compound; functional; result
Pm-3m NbRh3(100) on Cm B4C(010); r2SCAN+rVV10; shortest interfacial contact distance 2.06 Å
antifluorite Ir₂P(111)/hexagonal ZnO(0001)A junction; r2SCAN+rVV10; "shortest interfacial contact distance 2.13 Å; interface dipole -0.723 eV"
MAX-phase Zr₂InN(0001)/cubic ZnSe(110) junction; r2SCAN+rVV10; "shortest interfacial contact distance 2.69 Å; interface dipole 0.592 eV"
body-centered cubic Na(111)/hexagonal NiSb(0001) junction, fit 4; r2SCAN+rVV10; shortest interfacial contact distance 3.05 Å
cubic ScSe(100)/orthorhombic Sb₂Se₃(100) junction; r2SCAN+rVV10; "shortest interfacial contact distance 2.64 Å; interface dipole -1.12 eV"
P-3m1 PtTe2(0001) on P63/m AcBr3(10-10); r2SCAN+rVV10; "shortest interfacial contact distance 3.29 Å; interface dipole -0.00371 eV"
3C-Ag(110)/M-LiTa₃O₈(110) junction; r2SCAN+rVV10; "shortest interfacial contact distance 2.33 Å; interface dipole -1.19 eV"
fluorite-type PtIn₂(111)/GaSe(0001) [P6₃/mmc] junction; r2SCAN+rVV10; "shortest interfacial contact distance 3.12 Å; interface dipole 0.0640 eV"